DFT results

- rock-salt SnSe (Fm-3m): vdW-DF-cx ρ 6.16 g/cm³, energy relative to competing phases 7 meV per atom, density of states at the Fermi level 0.02 per eV per atom [measured: SnSe (orthorhombic distorted rock salt, Pnma): density 6.18 g/cm³ (300 K)]
- AlCZr₃ (Cmcm, No. 63): r2SCAN meta-GGA ρ 5.70 g/cm³, energy relative to competing phases 2 meV per atom, E_coh per atom 6.34 eV/atom, density of states at the Fermi level 0.67 per eV per atom
- Ir₃PtTc₂ (Amm2, No. 38): r2SCAN meta-GGA ρ 18.75 g/cm³, energy relative to competing phases 44 meV per atom, E_coh per atom 6.79 eV/atom, density of states at the Fermi level 0.74 per eV per atom
- wolframite-type scandium niobate (P2/c, No. 13): DFT (PBEsol) ρ 4.85 g/cm³
- AlNSr₃ (Pm3̄m, No. 221): r2SCAN meta-GGA ρ 3.47 g/cm³, energy relative to competing phases 255 meV per atom, E_coh per atom 3.15 eV/atom, density of states at the Fermi level 1.03 per eV per atom
- W2Re2Al11 (P-1): r2SCAN meta-GGA ρ 7.46 g/cm³, E_coh per atom 4.92 eV/atom, density of states at the Fermi level 0.343 per eV per atom
- PdSeSi (P2₁3, No. 198): DFT-LDA ρ 6.96 g/cm³
- CuPPtS₂ (Cmc2₁, No. 36): r2SCAN meta-GGA ρ 7.08 g/cm³, energy relative to competing phases -46 meV per atom, E_coh per atom 4.32 eV/atom
- In₂O₇Tl₂V₂ (P3̄m1, No. 164): r²SCAN+rVV10 ρ 6.28 g/cm³, E_coh per atom 4.89 eV/atom
- K₂SiTe₃ (Cmc2₁, No. 36): r²SCAN+rVV10 ρ 3.21 g/cm³, energy relative to competing phases 91 meV per atom, E_coh per atom 3.06 eV/atom
- SrAu2Ge2 (I4/mmm): r2SCAN meta-GGA ρ 9.70 g/cm³, energy relative to competing phases -7 meV per atom, E_coh per atom 3.79 eV/atom, density of states at the Fermi level 0.30 per eV per atom [measured: density 9.89 g/cm³ (ThCr2Si2 type, X-ray density, X-ray diffraction)]
- MgPtSi (Pnma, No. 62): r2SCAN meta-GGA ρ 8.58 g/cm³, energy relative to competing phases 5 meV per atom, E_coh per atom 4.79 eV/atom, density of states at the Fermi level 0.28 per eV per atom